Simulation summary

ordered Cd0.5Hg0.5S (R3m)
functional: PBEsol
remark: doubtful: the gap is so narrow that the bands may be crossed or inverted
calculated electronic band gap: 0.05 eV

lanthanum palladium oxide LaPdO4 (P-1)
functional: r²SCAN
ΔHf: -1.64 eV atom⁻¹

InAl3N2As2 (P3m1)
functional: r²SCAN+SOC
volume: 17.4 Å^3/atom

Sc2MoZn (P4/mmm)
functional: MACE-MPA-0 (machine-learned potential)
lowest zone-center optical phonon frequency (negative if imaginary): 80.56 cm⁻¹